Computed values

At the r2SCAN+rVV10 level, a free-standing (100) slab of tetragonal (P42/nmc) HfO2 with 16 cation layers (indexed on a 3.6 × 3.6 × 5.2 Å cell, bare) (remark: not checked against measurements) shows a mean nearest-neighbor cation–anion distance in cation layer 1 from the surface (two-face average) of 2.101 Å, a mean nearest-neighbor cation–anion distance in cation layer 2 from the surface (two-face average) of 2.129 Å, a mean nearest-neighbor cation–anion distance in cation layer 3 from the surface (two-face average) of 2.103 Å, a mean nearest-neighbor cation–anion distance in cation layer 4 from the surface (two-face average) of 2.133 Å, a mean nearest-neighbor cation–anion distance in cation layer 5 from the surface (two-face average) of 2.119 Å and a mean nearest-neighbor cation–anion distance in cation layer 6 from the surface (two-face average) of 2.141 Å. At the r2SCAN+rVV10 level, a free-standing (100) slab of tetragonal (P42/nmc) ZrO2 with 8 cation layers (indexed on a 3.6 × 3.6 × 5.2 Å cell, bare) (remark: not checked against measurements; the film left that phase as it relaxed, and what it became depends on the search) shows a mean nearest-neighbor cation–anion distance in cation layer 1 from the surface (two-face average) of 2.114 Å, a mean nearest-neighbor cation–anion distance in cation layer 2 from the surface (two-face average) of 2.142 Å, a mean nearest-neighbor cation–anion distance in cation layer 3 from the surface (two-face average) of 2.122 Å and a mean nearest-neighbor cation–anion distance in cation layer 4 from the surface (two-face average) of 2.132 Å. According to r2SCAN+rVV10, a polar o-phase (Pca21) Hf0.5Zr0.5O2 (100) film with 6 layers of metal ions and vacuum on both sides (polar axis c, Hf and Zr in alternate planes, 2×1 cell, bare) (remark: not checked against measurements) has an average bond length d_avg in cation layer 1 counted from the face on the positive side of the polarization of 2.052 Å, an average bond length d_avg in cation layer 2 counted from the face on the positive side of the polarization of 2.113 Å, an average bond length d_avg in cation layer 3 counted from the face on the positive side of the polarization of 2.128 Å, an average bond length d_avg in cation layer 4 counted from the face on the positive side of the polarization of 2.130 Å, an average bond length d_avg in cation layer 5 counted from the face on the positive side of the polarization of 2.121 Å and an average bond length d_avg in cation layer 6 counted from the face on the positive side of the polarization of 2.034 Å. According to r2SCAN+rVV10, an isolated slab of 4 cation layers cleaved from bulk rutile TiO2 (P42/mnm) along the (110) plane (at +2% biaxial strain, bare) (remark: not checked against measurements) has a mean nearest-neighbor cation–anion distance in cation layer 1 from the surface (two-face average) of 1.932 Å and a mean nearest-neighbor cation–anion distance in cation layer 2 from the surface (two-face average) of 1.943 Å. According to r2SCAN+rVV10, a freestanding corundum-type Al2O3 (α phase, R-3c) nanosheet with (11-20) faces and a thickness of 6 cation layers (indexed on a 4.8 × 4.8 × 13.0 Å cell, bare) (remark: not checked against measurements) has a mean nearest-neighbor cation–anion distance in cation layer 1 from the surface (two-face average) of 1.851 Å, a mean nearest-neighbor cation–anion distance in cation layer 2 from the surface (two-face average) of 1.900 Å and a mean nearest-neighbor cation–anion distance in cation layer 3 from the surface (two-face average) of 1.899 Å.